First-principles data

amorphous In-Ga-Zn oxide (In:Ga:Zn = 1:3:6), Zn atom (bonded to 4 O; 2.02 Å from the defect) at an O vacancy holding one H (charge +1; as H on metal; the missing O was bonded to 1 Ga and 3 Zn; nearest metals Ga at 1.7 Å, Zn at 2.0 Å, Zn at 2.1 Å, Zn at 2.6 Å and Zn at 3.4 Å)
functional: r2SCAN
remark: such values missed their lab check; a learned potential made the glass
electric quadrupole interaction constant C_Q(⁶⁷Zn): 33.4 MHz
electric field gradient asymmetry parameter: 0.25

amorphous Ga-Zn oxide (Ga:Zn = 1:5), Zn atom (bonded to 4 O at 1.94 to 2.02 Å) (the lower in coupling of 2 such), defect-free, quenched sample 6
functional: r2SCAN with semicore states
remark: such values missed their lab check; a learned potential made the glass
electric quadrupole interaction constant C_Q(⁶⁷Zn): 10.4 MHz